Simulation summary

PBEsol (partly with r2SCAN force constants) + T-matrix and Boltzmann transport gives W on C's site in 3C-SiC (space group F-43m) (charge +2, W relaxed off the site, no free-carrier scattering) (remark: the same calculation in r2SCAN missed its lab check on dopants that give free carriers; the defect's scattering is probably a little low; may not be converged in the phonon mesh; from a small supercell, whose images affect the defect strongly) a kL (300 K, defect conc. 1e17 cm⁻³) of 476 W/(m·K), a 300 K lattice thermal conductivity at a defect density of 1E18 cm-3 of 437 W/(m·K), a κL at 300 K with 1 × 10¹⁹ defects/cm³ of 309 W/(m·K) and a κ_latt(300 K) at a defect concentration of 1×10²⁰ cm⁻³ of 120 W/(m·K).